Calculated properties

Pd2CuAl (space group I4/mmm)
functional: r2SCAN
density of states within about 0.2 eV of the Fermi energy: 0.232 states/eV per atom
⟨vF⟩: 10.32 10⁵ m/s